First-principles data

According to r²SCAN+rVV10, Dy2O3 (P-3m1) has a shear modulus of 59 GPa and a Young's modulus of 157 GPa. When Dy2O3 (Ia-3) is measured, the shear modulus is 65 GPa (ceramic, 298 K, extrapolated to zero porosity) and the Young's modulus is 160 GPa (ceramic).
At the r²SCAN, with independent particles level, η-carbide-type Ti3Cu3O shows a film's extinction coefficient k at 193 nm of 1.92, a film's refractive index n at 193 nm of 1.04 and a thickness for an optical density of 3 at 193 nm of 59 nm.
At the r2SCAN level, KTb2CuSe4 (No. 63) shows a scattering efficiency of the strongest Raman line above 50 cm⁻¹ of 444.3 10⁻⁹ per cm and steradian, a scattering efficiency of all the Raman lines above 50 cm⁻¹, longitudinal ones aside of 2070.2 10⁻⁹ per cm and steradian, a share of the strongest Raman line in the spectrum's area of 21 % and a highest vibration at Γ, without the longitudinal shift of 209 cm⁻¹.
At the full matrix elements in PBEsol, on HSE06's bands level, Li2MgO2 (No. 164) shows an electron mobility from full matrix elements of 120 cm²/(V s).